Simulation summary

Calculations on an O atom (bonded to 1 In and 3 Zn; to 1 In and 2 Zn without the defect; 2.55 Å from the defect) at an O vacancy holding one H (charge -1; as H on metal; the missing O was bonded to 1 In, 1 Ga and 2 Zn; nearest metals Zn at 1.5 Å, Ga at 1.7 Å, Zn at 2.0 Å, In at 2.6 Å and Ga at 3.5 Å) in amorphous indium gallium zinc oxide with an atomic ratio of In:Ga:Zn = 1:3:6 with DFT (r2SCAN) (remark: such values missed their lab check; a learned potential made the glass; metals trap two of the electrons, and in HSE06 such forms are almost never as stable as charge +1) yield a ¹⁷O quadrupole coupling C_Q (eQV_zz/h) of 4.51 MHz and a quadrupolar asymmetry parameter ηQ of 0.26. With LAK on r²SCAN geometries, we obtain for an O atom (bonded to 1 Ga and 2 Zn; 3.38 Å from the defect) at an O vacancy (charge 0; the missing O was bonded to 3 Ga; nearest metals Ga at 1.4 Å, Ga at 1.7 Å, Ga at 2.4 Å, Zn at 3.4 Å and Zn at 3.7 Å) in a-GaZnO (Ga:Zn = 1:2) (remark: such values missed their lab check; a learned potential made the glass; includes a lasting rearrangement of the glass) a ¹⁷O quadrupole coupling C_Q (eQV_zz/h) of 4.58 MHz. Calculations on an O atom (bonded to 2 In and 1 Ga at 1.88 to 2.55 Å) in a-InGaO (In:Ga = 2:1) (quenched structure 8, no defects) with HSE06 on r²SCAN geometries (remark: such values missed their lab check; a learned potential made the glass) yield a ¹⁷O quadrupole coupling C_Q (eQV_zz/h) of -5.29 MHz. Calculations on an O atom (bonded to 3 Ga; 3.62 Å from the defect) at an O vacancy holding one H (charge -1; as H on metal; the missing O was bonded to 1 In and 2 Ga; nearest metals Ga at 1.7 Å, In at 1.9 Å, Ga at 2.1 Å, Ga at 3.1 Å and Ga at 3.6 Å) in amorphous In-Ga oxide (In:Ga = 1:5) with LAK on r²SCAN geometries (remark: such values missed their lab check; a learned potential made the glass; metals trap two of the electrons, and in HSE06 such forms are almost never as stable as charge +1; the sign means little, as η is near 1) yield a ¹⁷O quadrupole coupling C_Q (eQV_zz/h) of -5.07 MHz. Calculations on an O atom (bonded to 2 In and 1 Ga; 3.98 Å from the defect) at interstitial H (charge -1; as H on metal; nearest metals In at 1.8 Å, Ga at 2.5 Å, Zn at 2.7 Å, In at 3.0 Å and Ga at 3.1 Å) in amorphous indium gallium zinc oxide with an atomic ratio of In:Ga:Zn = 3:2:1 with DFT (r2SCAN) (remark: such values missed their lab check; a learned potential made the glass; usually not the lowest form at this charge) yield a ¹⁷O quadrupole coupling C_Q (eQV_zz/h) of 3.53 MHz and a quadrupolar asymmetry parameter ηQ of 0.86. With DFT (r2SCAN), we obtain for an O atom (bonded to 2 Ga and 1 Zn; 2.58 Å from the defect) at interstitial H (charge -1; as H on metal; nearest metals Ga at 1.6 Å, Ga at 2.7 Å, Zn at 2.7 Å, Zn at 3.0 Å and Zn at 3.3 Å) in amorphous indium gallium zinc oxide with an atomic ratio of In:Ga:Zn = 1:2:1 (remark: such values missed their lab check; a learned potential made the glass; usually not the lowest form at this charge) a ¹⁷O quadrupole coupling C_Q (eQV_zz/h) of 4.65 MHz and a quadrupolar asymmetry parameter ηQ of 0.50. With HSE06 on r²SCAN geometries, we obtain for an O atom (bonded to 4 Zn at 1.96 to 2.12 Å) in a-InZnO (In:Zn = 1:5) (quenched structure 6, no defects) (remark: such values missed their lab check; a learned potential made the glass) a ¹⁷O quadrupole coupling C_Q (eQV_zz/h) of 3.79 MHz. Calculations on an O atom (bonded to 2 In and 2 Ga; 3.75 Å from the defect) at an O vacancy holding two H (charge +2; as one H on metal and a hydroxyl; the missing O was bonded to 2 In and 1 Ga; nearest metals Ga at 1.9 Å, In at 2.7 Å, Ga at 3.0 Å, Ga at 3.2 Å and In at 3.4 Å) in amorphous In-Ga oxide (In:Ga = 1:2) with DFT (r2SCAN) (remark: such values missed their lab check; a learned potential made the glass) yield a ¹⁷O quadrupole coupling C_Q (eQV_zz/h) of 3.31 MHz and a quadrupolar asymmetry parameter ηQ of 0.86. With LAK on r²SCAN geometries, we obtain for an O atom (bonded to 2 In, 1 Ga and 1 Zn; 2.77 Å from the defect) at an O vacancy (charge 0; the missing O was bonded to 2 In and 1 Zn; nearest metals Zn at 1.3 Å, In at 2.1 Å, In at 2.2 Å, Ga at 2.9 Å and Ga at 3.0 Å) in amorphous indium gallium zinc oxide with an atomic ratio of In:Ga:Zn = 2:1:3 (remark: such values missed their lab check; a learned potential made the glass; the sign means little, as η is near 1) a ¹⁷O quadrupole coupling C_Q (eQV_zz/h) of 3.20 MHz. With HSE06 on r²SCAN geometries, we obtain for an O atom (bonded to 4 Ga at 1.85 to 2.13 Å) (the lower in coupling of 2 such) in a-GaZnO (Ga:Zn = 5:1) (quenched structure 8, no defects) (remark: such values missed their lab check; a learned potential made the glass) a ¹⁷O quadrupole coupling C_Q (eQV_zz/h) of -3.03 MHz. With DFT (r2SCAN), we obtain for an O atom (bonded to 2 In and 2 Ga; 3.07 Å from the defect) at interstitial H (charge +1; as a hydroxyl; nearest metals Ga at 2.5 Å, Ga at 2.5 Å, In at 2.8 Å, In at 2.8 Å and Ga at 3.2 Å) in non-crystalline InGaZnO4 (remark: such values missed their lab check; a learned potential made the glass; includes a lasting rearrangement of the glass) a ¹⁷O quadrupole coupling C_Q (eQV_zz/h) of -1.47 MHz and a quadrupolar asymmetry parameter ηQ of 0.82. Calculations on an O atom (bonded to 3 In and 1 Ga at 1.87 to 2.41 Å) in amorphous indium gallium zinc oxide with an atomic ratio of In:Ga:Zn = 2:3:1 (quenched structure 5, no defects) with HSE06 on r²SCAN geometries (remark: such values missed their lab check; a learned potential made the glass) yield a ¹⁷O quadrupole coupling C_Q (eQV_zz/h) of 4.15 MHz.